First-principles data

r²SCAN run on Pt8Ge(100) surface (I4/mmm) finished: E_surf = 1.69 J m-2
r²SCAN run on MnPt5Sn (P4/mmm), neutral vacancy on the Mn sublattice, Mn-rich limit finished: E_form = 3.04 eV
r2SCAN, harmonic run on Sr2SnSe4 (Ama2) finished: r2SCAN wavenumber of the lowest Γ-point optical phonon (negative when imaginary) = 26 cm⁻¹, highest Γ-point phonon frequency without LO-TO splitting (r2SCAN) = 246 cm⁻¹, DFT (r2SCAN) frequency of the lowest-lying period-doubling lattice mode (imaginary taken as negative) = 12 cm⁻¹, max. imag. phonon freq. (r2SCAN, listed as negative, 0 if none) = 0 cm⁻¹, maximum phonon frequency (r2SCAN) = 255 cm⁻¹, r²SCAN mean phonon frequency = 120 cm⁻¹
r²SCAN run on Ti2Si (I4/mcm) finished: mean atomic volume = 15.4 Å³/atom
r²SCAN run on Y3Cu9Al2(010) surface (Immm) finished: E_surf = 1.42 J m-2
r²SCAN run on lanthanum tungsten nitride (LaWN3) (C2/c) finished: ΔEf = -1.19 eV/atom
r2SCANh run on LuTi8Nb8Sb7O48 (P1) finished: ΔEf = -2.73 eV/atom
r²SCAN run on GdPt2Sn (P63/mmc), (20-23) surface finished: E_surf = 1.30 J m-2